{"formula": "the reaction CF3* → CF2* + F* on Ir(211)", "xc": "rev-vdW-DF2", "remark": "not checked against measurements", "reaction energy (each species adsorbed separately) [eV]": -0.78}
{"formula": "Si2Cl6 adsorbed on the Si-terminated (10-11) surface of hexagonal MoSi2", "xc": "optB88-vdW//rev-vdW-DF2", "remark": "the same calculation in rev-vdW-DF2 missed its lab check on binding energies", "harmonic free energy of adsorption at 10 Pa (200 °C) [eV]": 0.58, "harmonic free energy of adsorption at 10 Pa (300 °C) [eV]": 0.84, "harmonic free energy of adsorption at 10 Pa (400 °C) [eV]": 1.09}